Task: estimate the ωB97M-V//ωB97X-D3(BJ) result for the reactant complex of the gas-phase reaction HCl + SiH(NH2)3 → H2 + SiCl(NH2)3 (singlet; second reactant: a molecular model of a hydride on nitride; surface modeled: silicon nitride) (remark: not checked against measurements).
Answer: relative enthalpy ΔH at 298 K (isolated reactants taken as zero) -29.7 kJ mol⁻¹